{"compound": "wurtzite gallium nitride", "space_group": "P6₃mc, no. 186", "system": "Sn_Ga–V_N center, charge +1, spin 1/2, about C1 symmetry, nucleus: Ga with 4 N at 1.93 to 1.95 Å, 3.13 Å from the atom with the most spin", "method": "PBEsol on HSE06 geometries", "remark": "the isotropic part lacks core polarization", "Fermi contact term for ⁶⁹Ga [MHz]": 65.4, "⁶⁹Ga anisotropic hyperfine parameter b (A∥ = a + 2b) [MHz]": 2.59}